crystal, symmetry, system, functional, result
Mo2Se3Te, "Pm, #6", "tungsten-for-molybdenum substitution (next to 2 Mo, 5 Se and 1 Te), 1-in-8 replacement", r²SCAN+D3(BJ), ΔE_sub 0.36 eV
Al3RhS6, "R-3, #148", "(11-20)-oriented surface, d_slab = 6.0 Å", DFT-HSE06, theoretical energy band gap 1.36 eV